## Zn₂Ti₂Sc (C2/m, No. 12)
r²SCAN results
avg. Bader vol. (Sc): 12.1 Å3
avg. Bader vol. (Ti): 15.7 Å3
avg. Bader vol. (Zn): 20.5 Å3

## In₄Ca (C2/m, No. 12)
r²SCAN results
avg. Bader vol. (Ca): 16.1 Å3
avg. Bader vol. (In): 30.4 Å3

## AuAgPt (C2/m, No. 12)
r²SCAN results
avg. Bader vol. (Pt): 17.6 Å3
avg. Bader vol. (Ag): 14.7 Å3
avg. Bader vol. (Au): 17.5 Å3

## AlZrSc (I4mm, No. 107)
r²SCAN results
avg. Bader vol. (Sc): 13.6 Å3
avg. Bader vol. (Zr): 23.9 Å3
avg. Bader vol. (Al): 25.4 Å3

## SrBaO₂ (P4/mmm, No. 123)
r²SCAN results
avg. Bader vol. (Ba): 23.7 Å3
avg. Bader vol. (Sr): 18.3 Å3
avg. Bader vol. (O): 17.8 Å3

## Bi₂P₄O₁₃ (C2/c, No. 15)
r²SCAN results
avg. Bader vol. (Bi): 17.8 Å3
avg. Bader vol. (P): 2.8 Å3
avg. Bader vol. (O): 15.6 Å3

## C₁₂H₉Cl₅FeN₃P₃ (P2₁/m, No. 11)
r2SCAN+rVV10 results
avg. Bader vol. (Fe): 10.2 Å3
avg. Bader vol. (C): 11.4 Å3
avg. Bader vol. (P): 4.5 Å3
avg. Bader vol. (N): 19.2 Å3
avg. Bader vol. (H): 6.1 Å3
avg. Bader vol. (Cl): 32.5 Å3

## CuPtRhMg₃Y₃ (P6̄, No. 174)
r²SCAN results
avg. Bader vol. (Y): 16.8 Å3
avg. Bader vol. (Mg): 8.0 Å3
avg. Bader vol. (Rh): 37.2 Å3
avg. Bader vol. (Pt): 38.3 Å3
avg. Bader vol. (Cu): 38.5 Å3

## Ag₂TiHfGe₄ (P4mm, No. 99)
r²SCAN results
avg. Bader vol. (Hf): 14.5 Å3
avg. Bader vol. (Ti): 11.2 Å3
avg. Bader vol. (Ag): 17.0 Å3
avg. Bader vol. (Ge): 19.4 Å3

## In₂TlCsBr₈ (I4̄, No. 82)
r2SCAN+rVV10 results
avg. Bader vol. (Cs): 37.0 Å3
avg. Bader vol. (Tl): 32.5 Å3
avg. Bader vol. (In): 18.1 Å3
avg. Bader vol. (Br): 40.9 Å3

## Be₂TlF₅ (C2/c, No. 15)
r²SCAN results
avg. Bader vol. (Tl): 31.0 Å3
avg. Bader vol. (Be): 1.3 Å3
avg. Bader vol. (F): 15.8 Å3

## C₁₁H₉Cl₂N₃O₅ (P1̄, No. 2)
r2SCAN+rVV10 results
avg. Bader vol. (C): 8.6 Å3
avg. Bader vol. (H): 5.7 Å3
avg. Bader vol. (O): 15.4 Å3
avg. Bader vol. (N): 9.1 Å3
avg. Bader vol. (Cl): 29.4 Å3

## LaNiCu2 (P-1)
r²SCAN results
avg. Bader vol. (La): 21.4 Å3
avg. Bader vol. (Ni): 14.8 Å3
avg. Bader vol. (Cu): 16.0 Å3

## InZrMg₂ (P4/mmm, No. 123)
r²SCAN results
avg. Bader vol. (Mg): 8.9 Å3
avg. Bader vol. (Zr): 29.1 Å3
avg. Bader vol. (In): 38.8 Å3

## Ti2Co3Si (P63/mmc)
r²SCAN results
avg. Bader vol. (Ti): 9.7 Å3
avg. Bader vol. (Co): 13.3 Å3
avg. Bader vol. (Si): 12.9 Å3

## C₁₄H₁₃Cl₂NO₄ (P1̄, No. 2)
r2SCAN+rVV10 results
avg. Bader vol. (C): 9.1 Å3
avg. Bader vol. (H): 5.8 Å3
avg. Bader vol. (O): 15.7 Å3
avg. Bader vol. (N): 12.9 Å3
avg. Bader vol. (Cl): 29.5 Å3

## Au₂PtPd₉ (P4/mmm, No. 123)
r²SCAN results
avg. Bader vol. (Pd): 14.8 Å3
avg. Bader vol. (Pt): 16.9 Å3
avg. Bader vol. (Au): 17.2 Å3

## GePSe (Pnna, No. 52)
r2SCAN+rVV10 results
avg. Bader vol. (Ge): 16.0 Å3
avg. Bader vol. (P): 25.1 Å3
avg. Bader vol. (Se): 32.1 Å3

## AlRuCe₂ (P6₃cm, No. 185)
r²SCAN results
avg. Bader vol. (Ce): 22.0 Å3
avg. Bader vol. (Ru): 26.3 Å3
avg. Bader vol. (Al): 16.8 Å3

## Pt₂RhMo (I4̄m2, No. 119)
r²SCAN results
avg. Bader vol. (Mo): 12.4 Å3
avg. Bader vol. (Rh): 14.2 Å3
avg. Bader vol. (Pt): 16.3 Å3

## BiZnPt₅ (P4/mmm, No. 123)
r²SCAN results
avg. Bader vol. (Pt): 18.3 Å3
avg. Bader vol. (Zn): 9.7 Å3
avg. Bader vol. (Bi): 20.6 Å3

## GaAu₂Li₂Ge (P6̄m2, No. 187)
r²SCAN results
avg. Bader vol. (Li): 3.6 Å3
avg. Bader vol. (Au): 27.3 Å3
avg. Bader vol. (Ga): 17.0 Å3
avg. Bader vol. (Ge): 19.1 Å3

## C₇H₉N₃O (P2₁/c, No. 14)
r2SCAN+rVV10 results
avg. Bader vol. (C): 10.7 Å3
avg. Bader vol. (H): 5.3 Å3
avg. Bader vol. (O): 15.8 Å3
avg. Bader vol. (N): 13.8 Å3

## TaTlOBr₄ (C2, No. 5)
r2SCAN+rVV10 results
avg. Bader vol. (Tl): 28.7 Å3
avg. Bader vol. (Ta): 11.1 Å3
avg. Bader vol. (O): 14.4 Å3
avg. Bader vol. (Br): 33.4 Å3

## SnY₂Se₄ (Fd3̄m, No. 227)
r2SCAN+rVV10 results
avg. Bader vol. (Y): 15.4 Å3
avg. Bader vol. (Sn): 30.1 Å3
avg. Bader vol. (Se): 38.4 Å3

## Sn₂GeBr₆ (P3̄m1, No. 164)
r2SCAN+rVV10 results
avg. Bader vol. (Sn): 23.0 Å3
avg. Bader vol. (Ge): 18.5 Å3
avg. Bader vol. (Br): 37.3 Å3

## Na3Ca3GaP4 (P63mc)
r²SCAN results
avg. Bader vol. (Na): 10.7 Å3
avg. Bader vol. (Ca): 14.6 Å3
avg. Bader vol. (Ga): 14.0 Å3
avg. Bader vol. (P): 41.0 Å3

## NpYLi₂F₈ (I4̄, No. 82)
r2SCAN+U results
avg. Bader vol. (Li): 3.1 Å3
avg. Bader vol. (Y): 11.7 Å3
avg. Bader vol. (Np): 17.8 Å3
avg. Bader vol. (F): 14.6 Å3

## Sr₃TeO₄Br₂ (Amm2, No. 38)
r²SCAN results
avg. Bader vol. (Sr): 18.3 Å3
avg. Bader vol. (Te): 20.1 Å3
avg. Bader vol. (Br): 39.3 Å3
avg. Bader vol. (O): 15.2 Å3

## AuPdNb (Pnma, No. 62)
r²SCAN results
avg. Bader vol. (Nb): 13.6 Å3
avg. Bader vol. (Pd): 16.5 Å3
avg. Bader vol. (Au): 18.9 Å3

## Mo₆CaSe₄S₄ (P1, No. 1)
r²SCAN results
avg. Bader vol. (Ca): 14.6 Å3
avg. Bader vol. (Mo): 13.7 Å3
avg. Bader vol. (Se): 27.0 Å3
avg. Bader vol. (S): 24.1 Å3

## Bi₅SnSr₈ (I4̄, No. 82)
r2SCAN+rVV10 results
avg. Bader vol. (Sr): 22.2 Å3
avg. Bader vol. (Sn): 55.6 Å3
avg. Bader vol. (Bi): 56.9 Å3